Na3Ag5Cl8 [R-3m] by DFT-r2SCAN => m_h* (ab plane) 0.85 mₑ, m*_h,∥c 0.87 mₑ
GaSbO4 [I41md] by DFT-r2SCAN => m_h* (ab plane) 1.4 mₑ, m*_h,∥c 2.1 mₑ
NaCo(SO4)F·2H2O [P21/m] by r2SCAN+U => hole eff. mass (b direction) 11 mₑ
Bi2Sn2O7 [Cc] by DFT-r2SCAN => hole eff. mass (b direction) 10 mₑ, m_h at 5° to the (001) plane normal 11 mₑ, valence-band hole effective mass at an angle of 5° to a 25 mₑ
orthorhombic Mg₂InPN₄ [Pmn2₁] by DFT-r2SCAN => hole effective mass along the a axis 0.85 mₑ, m*_h,∥c 5.3 mₑ, hole eff. mass (b direction) 8.0 mₑ
Na3Mg2NpS6 [C2/m] by DFT-r2SCAN => hole effective mass along the a axis 2.6 mₑ, hole eff. mass (b direction) 20 mₑ
triclinic CuSeO₄·H₂O [P-1] by DFT-r2SCAN => hole effective mass at 9° from the b axis 4.3 mₑ, hole mass m_h at 9 degrees from [101] 13 mₑ
anti-Ruddlesden-Popper Ca₄Sb₂O [I4/mmm] by r2SCAN+rVV10 => m_h* (ab plane) 0.41 mₑ, m*_h,∥c 0.65 mₑ
monoclinic C₁₂H₁₂ClNO₅ [P2₁] by r2SCAN+rVV10 => valence-band hole effective mass at an angle of 19° to a 23 mₑ
In2VBr5 [Fmm2] by r2SCAN+U+rVV10 => m*_h,∥c 0.98 mₑ, hole effective mass along the a axis 3.7 mₑ, hole eff. mass (b direction) 3.8 mₑ
triclinic CoP₄O₁₂ [P-1] by r2SCAN+U => hole mass m_h at 26 degrees from [111] 1.9 mₑ, hole mass m_h at 15 degrees from [10−1] 6.5 mₑ, hole mass m_h at 17 degrees from [1−10] 16 mₑ
C12H18N4NiO3 [P-1] by r2SCAN+rVV10 => hole mass m_h at 13 degrees from [011] 48 mₑ
Cs6ZnFeO5 [Cm] by r2SCAN+U+rVV10 => effective mass of holes in the [101] direction 18 mₑ
orthorhombic RaLaEuZnO₅ [Fmmm] by DFT-r2SCAN => hole effective mass along the a axis 0.79 mₑ, m*_h,∥c 2.3 mₑ, hole eff. mass (b direction) 2.6 mₑ
orthorhombic CuP₃O₉ [P2₁2₁2₁] by DFT-r2SCAN => hole effective mass along the a axis 7.4 mₑ, m*_h,∥c 20 mₑ, hole eff. mass (b direction) 25 mₑ
orthorhombic cerium technetium hydride (CeTcH₄) [Ama2] by DFT-r2SCAN => m*_h,∥c 12 mₑ, hole eff. mass (b direction) 48 mₑ
monoclinic potassium silver plutonium sulfide (K₂Ag₂PuS₄) [C2/m] by DFT-r2SCAN => hole eff. mass (b direction) 0.74 mₑ, hole effective mass along the a axis 5.8 mₑ
orthorhombic lanthanum gallium telluride (La₃GaTe₆) [Cmc2₁] by r2SCAN+rVV10 => hole effective mass along the a axis 0.26 mₑ, m*_h,∥c 0.94 mₑ, hole eff. mass (b direction) 4.3 mₑ
Rb2ZnGe [Cmcm] by DFT-r2SCAN => hole effective mass along the a axis 1.1 mₑ, m*_h,∥c 1.2 mₑ, hole eff. mass (b direction) 3.5 mₑ
orthorhombic silver cobalt fluoride (AgCoF₄) [Cmmm] by r2SCAN+U => hole effective mass along the a axis 1.7 mₑ, m*_h,∥c 6.2 mₑ, hole eff. mass (b direction) 7.8 mₑ
trigonal Ba₂(OH)₂IBr [P3m1] by DFT-r2SCAN => m_h* (ab plane) 1.4 mₑ
monoclinic ordered K₁.₅Na₀.₅CeO₃ [C2/m] by DFT-r2SCAN => effective hole mass along a direction tilted 8° from the normal to the b–c plane 5.2 mₑ, hole eff. mass (b direction) 5.4 mₑ, m_h at 8° to [001] 19 mₑ
rhombohedral francium lithium manganese fluoride (Fr₂LiMn₃F₁₂) [R-3] by r2SCAN+U => m_h* (ab plane) 2.3 mₑ, m*_h,∥c 8.9 mₑ
rhombohedral Ba₂La₂MnW₂O₁₂ [R-3m] by r2SCAN+U => m_h* (ab plane) 2.4 mₑ
triclinic C₁₆H₂₀Cl₂CuN₄O₁₀ [P-1] by r2SCAN+rVV10 => hole effective mass at 2° from the b axis 23 mₑ, hole mass m_h at 6 degrees from [10−1] 40 mₑ
trigonal cesium strontium iridium chloride (CsSrIrCl₆) [P312] by r2SCAN+rVV10 => m_h* (ab plane) 11 mₑ, m*_h,∥c 14 mₑ
orthorhombic BaCuCmTe₃ [Cmcm] by r2SCAN+rVV10 => hole effective mass along the a axis 0.28 mₑ, hole eff. mass (b direction) 0.78 mₑ, m*_h,∥c 1.4 mₑ
triclinic Cu₂Fe₃Sb(PO₄)₆ [P1] by r2SCAN+U => valence-band hole effective mass at an angle of 8° to a 6.3 mₑ, hole effective mass at 6° from the normal to the ac plane 17 mₑ, m_h at 21° to the (001) plane normal 35 mₑ
WMo3Se2S6 [P3m1] by r2SCAN+rVV10 => m_h* (ab plane) 0.71 mₑ, m*_h,∥c 3.5 mₑ
hexagonal ordered Rb₂.₅Na₀.₅As [P6₃/mmc] by r2SCAN+rVV10 => m_h* (ab plane) 4.4 mₑ, m*_h,∥c 3.0 mₑ
monoclinic lithium gallium aluminum oxide (Li₃GaAl₂O₆) [C2/m] by DFT-r2SCAN => hole mass m_h at 6 degrees from [101] 0.85 mₑ, hole eff. mass (b direction) 2.4 mₑ, hole mass m_h at 7 degrees from [10−1] 3.7 mₑ
triclinic BaAs₂Te₂Se₆ [P-1] by r2SCAN+rVV10 => hole mass m_h at 3 degrees from [011] 0.26 mₑ, hole mass m_h at 14 degrees from [11−1] 0.95 mₑ, hole mass m_h at 23 degrees from [1−10] 2.9 mₑ